DFT-PBE gives Cd5HgTe6 in C2/m a lattice constant a of 22.60 Å, a lattice constant b of 4.329 Å, a lattice constant c of 7.831 Å, a density of 6.997 g/cm³, a mean distance to the nearest neighbour of 2.883 Å and a β of the conventional cell of 108.8 °. DFT-r2SCAN gives Ta in Fm-3m a density of 16.08 g/cm³, a mean distance to the nearest neighbour of 2.978 Å, a lattice constant a of 4.212 Å and a shortest distance from Ta to another atom of 2.978 Å. In the lab, Ta (cubic, Im-3m) shows a density of 16.6 g/cm³.